First-principles data

crystal  space group  system  functional  quadrupole coupling eQVzz/h of ⁶⁷Zn [MHz]  net spin on the atom (in its Voronoi cell) [electrons]
wurtzite ZnO  P63mc  N on O's site next to N on O's site, charge -1, spin 1/2, about Cs symmetry, nucleus: Zn with 1 N at 1.96 Å and 3 O at 1.98 to 2.00 Å, 1.96 Å from the atom with the most spin  DD-PBE0 on HSE06 geometries  -9.86  0.034